Computed values

transition-state theory on r2SCAN+rVV10 run on methylated amorphous SiO2 (a model of SiOCH), with 2.8 Si-CH3 and 1.4 OH per nm², carrying the product of O-H* + Ru(tmm)(CO)3 → O-Ru(CO)3(tmm·H)*, reaction Ru(CO)3(tmm·H)* + H2 → RuH(CO)3* + tmm·H2, 1.45 nm² cell, gas at 10 Pa (remark: not checked against measurements; one patch of a glass that a learned potential made; the precursor's own reaction is doubtful; the slab may have a lower form) finished: log10 of the rate constant of desorption of the gaseous product in s⁻¹ (250 °C) = 4.4, log10 of the reaction probability per collision (250 °C) = -13.3